First-principles data

compound & system & theory & shortest Si-Cu distance from the solute [Å] & shortest Si-Al distance from the solute [Å] & Bader charge of the Si solute [e] & Voronoi polyhedral volume of the Si solute atom [Å3] \\
\hline
Si substituting for Al at the metastable form of the Σ5 (310)[001] symmetric tilt grain boundary in θ-CuAl2 & most stable site, one solute atom per 0.91 nm² & DFT-r2SCAN & 2.45 & 2.48 & -1.49 & 16.2 \\